Calculated properties

## tetragonal Zr₈Ga₂BC [P422]
LAK results
remark: doubtful: it includes the strain energy of another functional's geometry
ΔE_mix vs. P4/mcc Zr₄GaB and P4/mcc Zr₄GaC: 4.773 meV per atom